Compound & Symmetry & System & Method & Remark & Result \\
\hline
single In adatom on a free-standing pristine GaS monolayer & - & - & RPBE on r2SCAN+rVV10 geometries & not checked against measurements & cross-layer diffusion barrier starting at the landing site 3.60 eV \\
(OH + H)/Si(100)-(2×1) (one pair per dimer, all OH on one side of the row) & - & C atom (in C9H24HfN3; bonded to 3 H and N; one of 3 alike) of the adsorbed product of the step O-H* + Hf(NEtMe)4 → O-Hf(NEtMe)3* + HNEtMe, adsorbed at a surface density of 0.85 × 10¹⁴ per cm² & r2SCAN+rVV10 & the product may have lower forms & shortest C–H bond length 1.09 Å; distance from C to its farthest bonded H neighbor 1.10 Å; d_C-N 1.45 Å; height above the topmost non-hydrogen atom of the adsorbate-free surface 4.3 Å \\
amorphous In₃GaZn₂O₈ with an amorphous HfO₂ overlayer & - & model's 8 O atoms bonded to two In, one Ga and one Zn in the amorphous In3GaZn2O8 in a stack & PBEsol on HSE06 geometries & atoms' shifts narrowly missed their lab check; one small model of the interface & mean initial-state O 1s binding energy shift relative to the average in the amorphous In₃GaZn₂O₈ interior 0.07 eV; min. initial-state O 1s CLS (vs. a-In₃GaZn₂O₈ interior average) -0.46 eV; max initial-state ΔE_B(O 1s) relative to the average E_B inside the amorphous In₃GaZn₂O₈ 0.66 eV \\
bare monoclinic HfO₂(001) substrate & - & ordered monolayer of the carboxylic acid C3H6O2 (R-COOH → RCOO* + H*, R = ethyl, H* on a surface anion), grafting density 3.79 molecules/nm², 1 per simulation cell & r2SCAN+rVV10 on rev-vdW-DF2 geometries & not checked against measurements; includes a rearrangement of the surface & ΔE_rxn per molecule (vs uncoated surface + gas, negative if favourable) -2.79 eV \\
L10 PtCd & - & r2SCAN-optimized geometry & r2SCAN + Boltzmann transport with a constant mean free path & not checked against measurements & Δρ_⊥/ρ_0 (orbital, averaged over three axes, Bλ = 100 T·nm) 0.46 %; Δρ_⊥/ρ_0 (orbital, averaged over three axes, Bλ = 1000 T·nm) 17 %; orbital magnetoresistance with field parallel to current (average of three axes, B times mean free path = 100 T nm) 0.096 %; orbital magnetoresistance with field parallel to current (average of three axes, B times mean free path = 1000 T nm) 2.0 % \\
BN(C(CH₃)(NCH₃))(CH₃)* → Me-amd* + B* on Ru(10-15) & - & Me-amd: N,N'-dimethylacetamidinate & r2SCAN+rVV10//rev-vdW-DF2 & not checked against measurements & surface reaction energy ΔE, each adsorbate in its own cell -0.11 eV \\
hydroxylated α-cristobalite SiO₂(101) (4.9 OH/nm², single silanols) & - & etch step (*O)SiF3 + CH2F2(g) → *OCH2F + SiF4(g) (CH2F2 breaking the last Si-O back bond; once the site has reacted with 2 HF), 1.63 nm² surface cell & transition-state theory on RPBE//r2SCAN+rVV10 & r2SCAN+rVV10 missed its lab check on barriers & log10(r/s⁻¹) for barrier crossing per vacant site from the gas at 1 Torr and 25 °C -56.7; log10(r/s⁻¹) for barrier crossing per vacant site from the gas at 1 Torr and 250 °C -32.4; log10(r/s⁻¹) for barrier crossing per vacant site from the gas at 1 Torr and 600 °C -19.2 \\
CH₃N(CH)CCH₂(ads) → CH₃N(CH)CCH(ads) + H(ads) on CoAl(110) with mixed Al/Co termination & - & - & harmonic transition-state theory on r2SCAN+rVV10//rev-vdW-DF2 & the same calculation in rev-vdW-DF2 missed its lab check on barriers; the slab's lower magnetic state isn't used & log10 of the forward rate constant in s⁻¹ at 200 °C 10.9; log10 of the forward rate constant in s⁻¹ at 300 °C 11.3; log10 of the forward rate constant in s⁻¹ at 400 °C 11.6; lg(k_rev/s⁻¹) at 300 °C, site-normalised, unit coverages 2.7 \\
cubic RhSi & P2₁3 & Oᵢ & RPBE & not checked against measurements & ΔE_f relative to the most stable O site (Rh-rich limit set by E_f = 0 for a native defect) 1.15 eV; ΔE_f relative to the most stable O site (Si-rich limit set by E_f = 0 for a native defect) 1.71 eV; defect formation energy relative to the lowest-energy O site, with chemical potentials halfway between their extremes 0.72 eV \\
InGaZnO4 & P2/m & vacancy of Ga next to interstitial H, Ga and Zn ordered in rows, charge -1, spin 1/2, about C1 symmetry, nucleus: O with 1 Ga at 1.89 Å and 1 Zn at 2.00 Å, with the most spin & PBEsol on HSE06 geometries & this charge is never the stable one & isotropic part of the ¹⁷O hyperfine tensor -19.8 MHz; ¹⁷O anisotropic hfi parameter (A∥ − a)/2 -70.9 MHz; nuclear quadrupole coupling constant of ¹⁷O -6.47 MHz; spin density integrated over the atom's Voronoi cell 0.476 electrons \\
an isolated pair of neutral B and Pd atoms & - & lowest electronic state found, head-on collision, by centre-of-mass energy & scalar-relativistic Hartree-Fock & not checked against measurements & r_min(E = 1000 eV) 0.3851 Å; r_min(E = 3000 eV) 0.2452 Å \\
Cl atom loss from gaseous SbOCl₃ to form SbOCl₂ & - & - & ωB97M-V//ωB97X-D3(BJ) & not checked against measurements & bond dissociation energy (BDE) at 0 K 2.57 eV \\
HCHO on clean Cu(111) & - & not dissociated, surface concentration 1.14E14 cm-2 & r2SCAN+rVV10 & - & E_def(surface) 0.10 eV; E_def(adsorbate) 0.99 eV; interaction energy between the deformed adsorbate and the deformed surface -1.64 eV; nonlocal dispersion contribution to the adsorption energy -0.22 eV; adsorption ΔZPE 0.05 eV; highest harmonic wavenumber of the adsorbate 3102 cm^-1 \\
amorphous Si₄₀C₄₄H₆₀ (SiC:H, [H] = 42 at.%) & - & reaction Si-Si + NH3 → Si-NH2 + H-Si of one molecule with one Si-Si bond, at a representative 2.33 Å Si–Si bond, attacked Si coordinated by 1 H, 1 C and 2 Si, leaving Si by 3 C and 1 Si at 99°, 103° and 114° to the bond & r2SCAN on r2SCAN+rVV10 geometries & the same calculation in r2SCAN+rVV10 missed its lab check on reaction energies; the glass is a bond-switching model; other bonds change too & ΔE_r with respect to the isolated gas molecule and the empty glass host (exothermic if < 0) 1.75 eV \\
aqueous reaction of water with the GeO₂ model cluster Ge(OH)F₂-OGe(OH)₃ that breaks the Ge–O bond & - & extra explicit H2O: 3, medium: pure water, mechanism: associative & r2SCAN-D4/SMD//B3LYP-D4 & this method missed its lab check & reactant-complex free energy at 25 °C, referenced to the free reactants -3.6 kJ/mol; relative Gibbs energy of TS1 (Ge-O formation, 25 °C, separated reactants taken as zero) 4.0 kJ/mol; Gibbs free energy of the first intermediate (adduct) relative to the separated reactants at 25 °C -17.1 kJ/mol; Gibbs free energy of TS2 (Ge–O bond formation) relative to the separated reactants at 25 °C -7.5 kJ/mol; Gibbs free energy change from the separated reactants to the second intermediate, an adduct, at 25 °C -23.5 kJ/mol; Gibbs energy of the third reaction intermediate (adduct) minus the summed Gibbs energies of the individual reactants at 25 °C -8.0 kJ/mol \\
gas-phase reaction TeHI → Te + HI & - & - & ωB97M-V//PBE0-D3(BJ) & not checked against measurements; spin-orbit coupling is treated only roughly & ΔH_rxn at 298 K 130.6 kJ/mol; reaction Gibbs energy, Δ_rG, at T = 298 K and p = 1 bar 102 kJ/mol; reaction Gibbs energy, Δ_rG, at T = 500 K and p = 1 bar 82 kJ/mol; reaction Gibbs energy, Δ_rG, at T = 700 K and p = 1 bar 62 kJ/mol \\
Pca2_1 ZrO₂ (111) slab in vacuum (5 cation layers) & - & polar along c, each face carrying 1 H₂O per 46 Å² cell, with 1 H⁺ fewer on the positive face and 1 more on the negative face & one-shot HSE06 on r2SCAN+rVV10 orbitals and geometries & not checked against measurements; sensitive to the arrangement of H & ionization potential change ΔI compared with the bare slab (bulk valence band top to vacuum level, both faces averaged) -0.61 eV \\
the gas-phase dissociative electron attachment e⁻ + VCl3(OEt) → VCl2(OEt)⁻ + Cl & - & - & PBE0-D3(BJ)//ωB97X-D3(BJ) & not checked against measurements & thermochemical threshold at 0 K 1.12 eV \\
amorphous Ga2O3 & - & O atom (bonded to 3 Ga; 3.54 Å from the defect) at interstitial H (charge +1; as a hydroxyl; nearest metals Ga at 2.3 Å, Ga at 2.3 Å, Ga at 2.8 Å, Ga at 2.8 Å and Ga at 3.2 Å) & r2SCAN & not checked against measurements; a learned potential made the glass; without the cell's charged background, about 0.2 eV higher per unit of positive charge; with the core hole its sign may differ & O 1s BE shift (initial state only) vs. mean O BE of the defect-free film 0.12 eV; O 1s BE shift (initial state only, same atom, defective minus pristine) 0.27 eV \\
3C-SiC & - & Ru_Si, electrically neutral, 1x10^20 defects/cc & HSE06 (partly with r2SCAN force constants) + T-matrix and Boltzmann transport & the same calculation in r2SCAN missed its lab check; from a small supercell, whose images affect the defect strongly & ⟨τ_ph-def⁻¹⟩ at 2 THz (IFC perturbation only) 0.034 ns⁻¹; ⟨τ_ph-def⁻¹⟩ at 3 THz (IFC perturbation only) 0.19 ns⁻¹; ⟨τ_ph-def⁻¹⟩ at 4 THz (IFC perturbation only) 0.75 ns⁻¹; ⟨τ_ph-def⁻¹⟩ at 6 THz (IFC perturbation only) 12 ns⁻¹; ⟨τ_ph-def⁻¹⟩ at 8 THz (IFC perturbation only) 130 ns⁻¹; ⟨τ_ph-def⁻¹⟩ at 12 THz (IFC perturbation only) 48 ns⁻¹ \\
gas-phase dissociative ionization e⁻ + Si(CH2SiMe3)F3 → Si(CH2SiMe3)F2 + F⁺ + 2 e⁻ & - & - & B2GP-PLYP-D3(BJ)//ωB97X-D3(BJ) & not checked against measurements & thermochemical threshold at 0 K 24.34 eV \\
Si3Ge (P-4m2) with Sb on 4.17% of the Si sites (1.5×10²¹ cm⁻³) & - & ordered alloy, periodic array of neutral dopants, site beside 2 Si and 2 Ge, at the undoped r2SCAN lattice, site symmetry mm2, no spin-orbit coupling & HSE06 on r2SCAN geometries & not checked against measurements; another form is close in energy, and other methods may prefer it & penetration of the Fermi level into the rigid conduction band of the undoped host filled with as many electrons 0.540 eV; density of states at the Fermi energy for a rigid-band model of the pristine host with equal electron density 6.8e+21 per eV per cm³ \\
amorphous In-Ga oxide (In:Ga = 1:2) & - & Ga atom (bonded to 4 O at 1.81 to 1.86 Å), defect-free, quenched sample 1 & r2SCAN & such values missed their lab check; a learned potential made the glass & C_Q(⁷¹Ga) 11.4 MHz; asymmetry η_Q of the quadrupole coupling tensor 0.29 \\
the aqueous cleavage of the Si-N bond of Si(NH2)3-NHSiF3 (a cluster model of silicon nitride) by HF & - & 3 further explicit waters, etchant at 1 mol/L, associative path & r2SCAN-D4/SMD//B3LYP-D4 & this method missed its lab check & ΔG(isolated reactants → Si–N cleavage TS4) at 25 °C 2.6 kJ/mol; product-complex free energy at 25 °C, referenced to the free reactants -81.3 kJ/mol \\